MoP (No. 187), WC-type, (0001)[2-1-10] shear, other stress components relaxed
functional: r2SCAN
relative change in shear-plane spacing at 21% shear strain: 2.2 %

AuAl2 (Fm-3m), fluorite-type structure, in shear on (111) along [11-2], other stresses relaxed
functional: r2SCAN
relative change in shear-plane spacing at 1.4% shear strain: 0.0 %
relative change in shear-plane spacing at 3.5% shear strain: -0.1 %
relative change in shear-plane spacing at 7% shear strain: -0.5 %
relative change in shear-plane spacing at 10.5% shear strain: -0.9 %
relative change in shear-plane spacing at 14% shear strain: -1.4 %
relative change in shear-plane spacing at 17.5% shear strain: -1.8 %

CuI (No. 216), under (111)[1-10] shear, all other stress components relaxed
functional: r2SCAN
relative change in shear-plane spacing at 21% shear strain: -0.4 %
relative change in shear-plane spacing at 24.5% shear strain: -0.6 %
relative change in shear-plane spacing at 28% shear strain: -1.0 %
relative change in shear-plane spacing at 31.5% shear strain: -1.3 %
relative change in shear-plane spacing at 35% shear strain: -1.7 %
relative change in shear-plane spacing at 38.5% shear strain: -2.0 %

Ni (No. 225), under (001)[110] shear, all other stress components relaxed
functional: PBEsol
remark: past the first instability in PBEsol
relative change in shear-plane spacing at 17.5% shear strain: 5.3 %
relative change in shear-plane spacing at 21% shear strain: 7.0 %
relative change in shear-plane spacing at 24.5% shear strain: 8.8 %
relative change in shear-plane spacing at 28% shear strain: 10.5 %